First-principles data

Ca2YAu (space group P4mm) by r²SCAN => interband imaginary permittivity ε″ at 3 eV 2.8, interband imaginary permittivity ε″ at 5 eV 4.1
BaMg10Al2 (space group Fmmm) by r²SCAN => interband imaginary permittivity ε″ at 3 eV 5.9, interband imaginary permittivity ε″ at 5 eV 1.3
Rh2PdPt (space group #99) by r²SCAN => interband imaginary permittivity ε″ at 3 eV 12, interband imaginary permittivity ε″ at 5 eV 4.0
C14 MoBe2 (space group P63/mmc) by r²SCAN => interband imaginary permittivity ε″ at 0.5 eV 50, interband imaginary permittivity ε″ at 0.75 eV 37, interband imaginary permittivity ε″ at 1 eV 36, interband imaginary permittivity ε″ at 1.25 eV 40, interband imaginary permittivity ε″ at 1.5 eV 40, interband imaginary permittivity ε″ at 2 eV 30
Zr4C3As (space group #194) by r²SCAN => interband imaginary permittivity ε″ at 0.5 eV 16, interband imaginary permittivity ε″ at 0.75 eV 18, interband imaginary permittivity ε″ at 1 eV 22, interband imaginary permittivity ε″ at 1.25 eV 38, interband imaginary permittivity ε″ at 1.5 eV 20, interband imaginary permittivity ε″ at 2 eV 12
Ca2PtAl4Ge2 (space group I4/mmm) by r²SCAN => interband imaginary permittivity ε″ at 0.5 eV 24, interband imaginary permittivity ε″ at 0.75 eV 16, interband imaginary permittivity ε″ at 1 eV 12, interband imaginary permittivity ε″ at 1.25 eV 7.7, interband imaginary permittivity ε″ at 1.5 eV 7.2, interband imaginary permittivity ε″ at 2 eV 15
Ba2Au2Sn3 (space group Cmcm) by r²SCAN => interband imaginary permittivity ε″ at 3 eV 12, interband imaginary permittivity ε″ at 5 eV 5.8
BaPtAg (space group #187) by r²SCAN => interband imaginary permittivity ε″ at 0.5 eV 4.0, interband imaginary permittivity ε″ at 0.75 eV 3.9, interband imaginary permittivity ε″ at 1 eV 4.6, interband imaginary permittivity ε″ at 1.25 eV 9.9, interband imaginary permittivity ε″ at 1.5 eV 14, interband imaginary permittivity ε″ at 2 eV 9.9
Ba3Mg4Ge4 (space group #71) by r²SCAN => interband imaginary permittivity ε″ at 0.5 eV 2.3, interband imaginary permittivity ε″ at 0.75 eV 5.5, interband imaginary permittivity ε″ at 1 eV 6.8, interband imaginary permittivity ε″ at 1.25 eV 11, interband imaginary permittivity ε″ at 1.5 eV 14, interband imaginary permittivity ε″ at 2 eV 21
SrRh2SnAs (space group #129) by r²SCAN => interband imaginary permittivity ε″ at 0.5 eV 74, interband imaginary permittivity ε″ at 0.75 eV 37, interband imaginary permittivity ε″ at 1 eV 33, interband imaginary permittivity ε″ at 1.25 eV 21, interband imaginary permittivity ε″ at 1.5 eV 17, interband imaginary permittivity ε″ at 2 eV 12
Zr2Rh2Ga3 (space group C2/m) by r²SCAN => interband imaginary permittivity ε″ at 0.5 eV 37, interband imaginary permittivity ε″ at 0.75 eV 28, interband imaginary permittivity ε″ at 1 eV 27, interband imaginary permittivity ε″ at 1.25 eV 27, interband imaginary permittivity ε″ at 1.5 eV 28, interband imaginary permittivity ε″ at 2 eV 17
ScGaAl (space group Immm) by r²SCAN => interband imaginary permittivity ε″ at 3 eV 19, interband imaginary permittivity ε″ at 5 eV 9.2